First-principles data

- Ag2Pt2Zn (space group I4/mmm, #139): GGA-PBEsol second-order elastic constant C33 202.4 GPa, second-order elastic constant C44 74.37 GPa, polycrystalline Poisson's ratio ν (Hill average) 0.356, polycrystalline P-wave velocity 4.114 km s⁻¹, shear sound speed (polycrystalline) 1.947 km s⁻¹, Debye temperature from elastic constants 263.5 K
- YScOSe2 (space group P4/nmm): AM05 DOS within ~0.2 eV of EF 0.215 states/eV per atom